DFT results

amorphous indium gallium zinc oxide with an atomic ratio of In:Ga:Zn = 2:2:1, O atom (bonded to 2 In and 1 Ga at 1.86 to 2.19 Å), quenched sample no. 5, free of defects by HSE06 on r²SCAN geometries (remark: such values missed their lab check; a learned potential made the glass) -> quadrupole coupling C_Q of ¹⁷O 4.88 MHz
sodium–cobalt neutral-atom pair in isolation, lowest-energy state found, ratio of the interatomic potential to the unscreened nuclear repulsion by scalar-relativistic r²SCAN (remark: not checked against measurements) -> screening function (0.45 Å apart) 0.0842, screening function (0.5 Å apart) 0.0679, screening function (0.6 Å apart) 0.0461, screening function (0.7 Å apart) 0.0327
hydroxylated m-ZrO2(-111), bridging OH coverage 4.5 nm⁻², tetrakis(dimethylamido)zirconium adsorbed on a full inhibitor layer of (dimethylamino)trimethylsilane (bound by SiMe3(NMe2) + H* → SiC3H9* + C2H7N; 3.0 per nm²), 1.33 nm² supercell by optB88-vdW//r²SCAN+rVV10 (remark: not checked against measurements) -> molecular adsorption energy (negative if bound) -0.93 eV
the reaction CH2C(C)CO* → CH2CC* + CO* on Ru(10-15) by optB88-vdW//rev-vdW-DF2 (remark: not checked against measurements) -> reaction energy (each species adsorbed separately) -0.96 eV
amorphous InGaZnO4 with an areal OH density of 6.9 groups/nm², reaction O-AlMeCl* + H2O → O-AlCl(OH)* + CH4 (co-reactant's ligand exchange; following O-H* + AlMe2Cl → O-AlMeCl* + CH4; the grafted Al is bonded to one O and one OH of the surface), 1.16 nm² surface cell by transition-state theory on RPBE//r²SCAN+rVV10 (remark: r2SCAN+rVV10 missed its lab check on barriers; a higher saddle may lie on the way; one patch of a glass that a learned potential made; other bonds change too; the barrier may be largely the molecule's release from another site) -> log10 of the rate constant of crossing the barrier in s⁻¹ (from the adsorbed state, 300 °C) 3.5
gaseous SiClBr2I⁻, doublet, anion of: dibromochloroiodosilane by ωB97X-D3(BJ) -> largest Br-Si-Cl angle 103 degrees, smallest Br-Si-I angle 100 degrees, largest Br-Si-I angle 149 degrees, Cl-Si-I angle 99 degrees
Sn3GaZr5 (space group P63/mcm, No. 193), geometry optimized at the r²SCAN level by DFT-PBEsol -> product ρλ of resistivity and mean free path (constant mean free path, along a) 37.1 ×10⁻¹⁶ Ω m², product ρλ of resistivity and mean free path (constant mean free path, along c) 12.1 ×10⁻¹⁶ Ω m², product ρλ of resistivity and mean free path (constant mean free path, from the conductivity's mean over directions) 22.0 ×10⁻¹⁶ Ω m²
reaction SiOC(CH3)(CHC(CH3)(O))* → acac* + Si* on Si-terminated PtSi(011) (axes b < a < c), acac: acetylacetonate by rev-vdW-DF2 (remark: the barrier may be too low, as DFT didn't follow the whole path; a much lower path may exist) -> O-Si distance in the transition state (breaking bond) 2.19 Å, magnitude of the transition state's imaginary frequency (rigid slab) 112 cm-1, net Bader charge on the adsorbate in the transition state -0.52 e, zero-point correction to the forward barrier -0.08 eV
gas-phase reaction Ru(cymene) + Si(NH2)4 → RuH(NHSi(NH2)3)(cymene), second reactant: a molecular model of an amino group; surface modeled: silicon nitride; cymene: p-cymene by ωB97M-V//ωB97X-D3(BJ) (ωB97X-V for some structures) (remark: not checked against measurements; the new group bends back onto the metal, which a surface may not allow) -> reaction enthalpy at 298 K -201.0 kJ/mol, Gibbs energy of reaction at 100 °C and 1 bar -120.9 kJ/mol, Gibbs energy of reaction at 200 °C and 1 bar -98.5 kJ/mol, Gibbs energy of reaction at 300 °C and 1 bar -76.0 kJ/mol, Gibbs energy of reaction at 400 °C and 1 bar -53.6 kJ/mol
wurtzite Al0.75Sc0.25N with Si on 18.8% of the cation sites and compensating vacancies on 6.25% of the cation sites, stress-free, one quasi-random Al24Sc12Si9N48 cell by DFT-PBEsol (remark: the same calculation in r2SCAN+rVV10 missed its lab check) -> optical permittivity perpendicular to c 5.29, optical permittivity along c 5.58
ZrN (space group Fm-3m, No. 225), hydrogen diffusing interstitially, tunneling neglected, 1 bar H2, assuming a dilute solution and no compound formation by RPBE + harmonic transition-state theory on rescaled r²SCAN geometries and vibrations (remark: not checked against measurements) -> log10 of the permeability in atoms/(m s) (100 °C) -18.3, log10 of the permeability in atoms/(m s) (400 °C) -1.3, log10 of the permeability in atoms/(m s) (800 °C) 6.6
Si(111) whose top-layer Si atoms each carry one H, etch step Cl(g) → Cl (on the site's own Si), with the surface's Si-Si (the named bond) parted (the first reaction of Cl• near the Si-Si back bond of (*Si)2SiCl2; once the site has reacted with 1 HCl), 1.15 nm² surface cell by rev-vdW-DF2//r²SCAN+rVV10 (remark: r2SCAN+rVV10 missed its lab check on barriers; a barrierless path may exist; a structure isn't fully relaxed; another bond may react more easily; its electronic state is in doubt; semilocal DFT tends to lower or remove radicals' barriers; the etchant has already bound at the start; the path was followed in a higher electronic state; the saddle may be that of another motion) -> activation barrier (from the start of the path) 0.19 eV
a Si dangling bond (backed by three Si) near the interface of HfO2/SiO2 on Si(001), 0.7 Å into the Si from interface 4, the lower (001) face of Si against SiO2 by hybrid DFT (HSE06) (remark: one site in one model; one charge is only metastable; this method failed its lab check) -> transition level above valence band of Si (+1/0) -0.08 eV, transition level below conduction band of Si (+1/0) 1.20 eV, transition level above valence band of amorphous HfO2 (+1/0) 3.14 eV, transition level below conduction band of amorphous HfO2 (+1/0) 2.41 eV, transition level above valence band of amorphous SiO2 (+1/0) 3.70 eV, transition level below conduction band of amorphous SiO2 (+1/0) 3.77 eV
an isolated pair of neutral V and In atoms, lowest electronic state found, relative to the separate atoms by scalar-relativistic r²SCAN (remark: not checked against measurements) -> interaction energy (0.25 Å apart) 11466.3 eV, interaction energy (0.3 Å apart) 7400.4 eV, interaction energy (0.35 Å apart) 4981.9 eV, interaction energy (0.4 Å apart) 3484.3 eV, interaction energy (0.45 Å apart) 2516.5 eV, interaction energy (0.5 Å apart) 1868.6 eV
BuOH adsorbed on TiN(111), with a full layer of O in the places of the next N, coverage 1.08 per nm², intact by rev-vdW-DF2 (remark: an idealized termination; a bond of the surface opens) -> shortest bond from adsorbate O to surface Ti 2.06 Å
gas-phase ion-pair formation e⁻ + SbCl2(NHMe) → SbCl(NHMe)⁺ + Cl⁻ + e⁻ by PBE0-D3(BJ)//ωB97X-D3(BJ) (remark: not checked against measurements) -> thermochemical threshold energy at 0 K 6.99 eV
a-SiO2 slab with 4.1 surface OH per nm², reaction O-H* + HfCpCl3 → O-HfCl3* + CpH (HfCpCl3 = trichloro(cyclopentadienyl)hafnium) at a full inhibitor layer of (dimethylamino)trimethylsilane (bound by SiMe3(NMe2) + H* → SiC3H9* + C2H7N; 2.8 per nm²), 10 Pa gas pressure, 1.45 nm² cell by transition-state theory on optB88-vdW//r²SCAN+rVV10 (remark: not checked against measurements; a higher saddle may lie on the way; one patch of a glass that a learned potential made; the slab has a lower form; with estimated vibrations) -> log10 of the rate constant of the reaction from the adsorbed state in s⁻¹ (250 °C) -15.3
hydroxylated m-HfO2(-111) with 2.3 terminal and 2.3 bridging OH groups per nm², band of the C-C stretch of CH bonded to two C (the 2nd highest in wavenumber of 3 such; one mode per cell) at the reacting site after the step OH* + aniline → NHPh* + H2O, cell area 1.3 nm² by DFT-PBEsol (remark: such values missed their lab check in r2SCAN+rVV10; the product may have lower forms) -> harmonic wavenumber 1361 cm-1
bare CoSi2(111), ending in a Si-Co-Si trilayer, Si atom (in SiH3; bonded to 3 H, and to Co and Si of the surface) of reacted Si2H6 (split into SiH3 (on Co) and SiH3 (on Co and Si)), coverage 0.91 per nm² by r²SCAN ΔSCF on r²SCAN+rVV10 geometries (remark: not checked against measurements; other products may be lower) -> core-level Si 2p3/2 binding-energy shift (relative to Si bonded to 3 H and Si in gaseous Si2H6, after adding the adsorbate-free surface's work function) -1.39 eV, initial-state part of the Si 2p3/2 shift (relative to Si bonded to 3 H and Si in gaseous Si2H6, after adding the adsorbate-free surface's work function) 1.58 eV, final-state (screening) part of the Si 2p3/2 shift (relative to Si bonded to 3 H and Si in gaseous Si2H6, after adding the adsorbate-free surface's work function) -2.97 eV
amorphous oxide of In and Ga in the atomic ratio 3:1, O atom (bonded to 3 In and 1 Ga; 2.88 Å from the defect) at interstitial H (charge -1; as H on metal; nearest metals In at 1.8 Å, In at 1.9 Å, Ga at 2.8 Å, Ga at 3.2 Å and In at 3.5 Å) by DFT (r2SCAN) (remark: such values missed their lab check; a learned potential made the glass; usually not the lowest form at this charge; the sign means little, as η is near 1) -> quadrupole coupling C_Q of ¹⁷O 2.39 MHz, field-gradient asymmetry η 0.90
gaseous HOCH2CH2OH, name: ethylene glycol by binary-encounter-Bethe (BEB) theory on Hartree-Fock orbitals with an ωB97M-V threshold (remark: not checked against measurements) -> total electron-impact ionization cross section at 12 eV 0.126 Å², total electron-impact ionization cross section at 15 eV 0.613 Å², total electron-impact ionization cross section at 20 eV 2.05 Å², total electron-impact ionization cross section at 30 eV 4.78 Å², total electron-impact ionization cross section at 50 eV 7.45 Å², total electron-impact ionization cross section at 70 eV 8.31 Å²
bare W(110), reaction nPrCOOH → C4H7O* + O* + H* (in which further bonds part too; nPrCOOH = butanoic acid), 1.13 nm² cell, gas at 10 Pa by transition-state theory on r²SCAN+rVV10 (remark: this method missed its lab check on sticking probabilities; with estimated vibrations) -> log10 of the reaction probability per collision (250 °C) 0.0
one Ne atom on free-standing graphene with a six-atom hole (one ring) by transition-state theory on RPBE-D3(0) on r²SCAN+rVV10 geometries (remark: not checked against measurements; rough, by a factor of ten or more; no tunnelling) -> log10 of the rate of crossing the barrier through the sheet in s⁻¹ (per opening, from the gas at 1 bar, 25 °C) 3.9, log10 of the rate of crossing the barrier through the sheet in s⁻¹ (per opening, from the gas at 1 bar, 400 °C) 5.7
amorphous indium gallium zinc oxide with an atomic ratio of In:Ga:Zn = 1:3:2, Zn atom (neighbours O at 1.94, 1.95 and 2.14 Å; H at 1.67 Å; nearest metal Ga at 3.02 Å; 1.67 Å from the defect) at an O vacancy holding one H (charge +1; as H on metal; the missing O was bonded to 1 In, 1 Ga and 2 Zn; nearest metals Ga at 1.8 Å, Zn at 1.9 Å, In at 2.4 Å, Zn at 2.6 Å and Ga at 3.6 Å) by DFT (r2SCAN) (remark: such values missed their lab check; a learned potential made the glass) -> quadrupole coupling C_Q of ⁶⁷Zn -17.9 MHz, field-gradient asymmetry η 0.88